[DFT-r2SCAN] Ag3FrRb2Sb2 [R-3m, no. 166], neutral francium-on-rubidium antisite (FrRb), 32-atom cell: mean outward relaxation of the nearest neighbours around the defect = 0.046 Å, greatest distance moved by any host atom = 0.120 Å
[DFT-r2SCAN] AgCl6K2V [P-3m1, no. 164], neutral potassium vacancy defect (Va_K), 30-atom cell: mean outward relaxation of the nearest neighbours around the defect = 0.085 Å, greatest distance moved by any host atom = 0.132 Å